According to r2SCAN+D3(BJ)-ATM, H16AsP3F4 in Cm (remark: doubtful: it includes the strain energy of another functional's geometry) has a ΔE_mix vs. P63mc H4PF and P63mc H4AsF of 0.190 meV atom⁻¹.